Formula, Space group, Case, Functional, Remark, Result
MgZnTeSe, No. 160, n-type conduction, r²SCAN with spin–orbit coupling, -, Seebeck coefficient at room temperature and a carrier concentration of 1e+18 cm⁻³ -260 μV/K; Seebeck coefficient at room temperature and a carrier concentration of 1e+19 cm⁻³ -98 μV/K; Seebeck coefficient at room temperature and a carrier concentration of 1e+20 cm⁻³ -57 μV/K
LuSBr, No. 59, hole-type charge carriers, HSE06 with spin–orbit coupling, -, Seebeck coefficient at room temperature and a carrier concentration of 1e+18 cm⁻³ 462 μV/K; Seebeck coefficient at room temperature and a carrier concentration of 1e+19 cm⁻³ 270 μV/K; Seebeck coefficient at room temperature and a carrier concentration of 1e+20 cm⁻³ 118 μV/K; Seebeck coefficient at room temperature and a carrier concentration of 1e+21 cm⁻³ 47 μV/K
barium zinc oxide (Ba2ZnO3), No. 15, hole-type charge carriers, r²SCAN with spin–orbit coupling, "The holes are so heavy that they may hop rather than move in bands, which the calculation assumes", Seebeck coefficient at room temperature and a carrier concentration of 1e+18 cm⁻³ 771 μV/K; Seebeck coefficient at room temperature and a carrier concentration of 1e+19 cm⁻³ 573 μV/K; Seebeck coefficient at room temperature and a carrier concentration of 1e+20 cm⁻³ 375 μV/K; Seebeck coefficient at room temperature and a carrier concentration of 1e+21 cm⁻³ 180 μV/K
copper magnesium tin selenide, No. 82, hole-type charge carriers, HSE06 with spin–orbit coupling, -, Seebeck coefficient at room temperature and a carrier concentration of 1e+18 cm⁻³ 513 μV/K; Seebeck coefficient at room temperature and a carrier concentration of 1e+19 cm⁻³ 318 μV/K; Seebeck coefficient at room temperature and a carrier concentration of 1e+20 cm⁻³ 152 μV/K; Seebeck coefficient at room temperature and a carrier concentration of 1e+21 cm⁻³ 67 μV/K